Calculated properties

With MS-B86bl, we obtain for tetragonal Co2 Ga3 Mn1 (P4/mmm) a D(E) averaged from about 0.2 eV below to about 0.2 eV above EF of 0.374 states/eV per atom, a spin polarization near EF of -5.72 % and a highest spin magnetic moment among all atomic sites of 2.532 μB. With SCAN+rVV10, we obtain for rhombohedral Ta2 Ti2 W3 (R-3m) (at the lattice parameters of Ta2W3Mo2) a D(E) averaged from about 0.2 eV below to about 0.2 eV above EF of 1.156 states/eV per atom. Calculations on orthorhombic Ca2 Eu1 Sn4 (Immm) with PBEsol+SOC yield a D(E) averaged from about 0.2 eV below to about 0.2 eV above EF of 0.777 states/eV per atom, a highest spin magnetic moment among all atomic sites of 6.556 μB and a largest single-atom μ_orb (magnitude) of 0.256 μB. With optB86b-vdW, we obtain for tetragonal Mn5 Ta4 V1 (P4/mmm) a D(E) averaged from about 0.2 eV below to about 0.2 eV above EF of 0.297 states/eV per atom. Calculations on tetragonal Ag2 Co1 Si1 Te4 (I-42m) with PBEsol yield a D(E) averaged from about 0.2 eV below to about 0.2 eV above EF of 0.697 states/eV per atom, a spin polarization near EF of -31.08 % and a highest spin magnetic moment among all atomic sites of 1.355 μB. Calculations on blue gold (AuIn2) with LDA yield a D(E) averaged from about 0.2 eV below to about 0.2 eV above EF of 0.335 states/eV per atom and an average Fermi velocity of 11.69 10⁵ m/s. Calculations on tetragonal Fe5 Sc1 Ta4 (P4/mmm) with vdW-DF yield a D(E) averaged from about 0.2 eV below to about 0.2 eV above EF of 0.722 states/eV per atom, a spin polarization near EF of 67.80 % and a highest spin magnetic moment among all atomic sites of 1.101 μB. Calculations on orthorhombic Ag1 S2 Te1 (Pmn21) (biaxial ε∥ = +1%, (010) plane) with HISS+SOC yield a D(E) averaged from about 0.2 eV below to about 0.2 eV above EF of 0.120 states/eV per atom.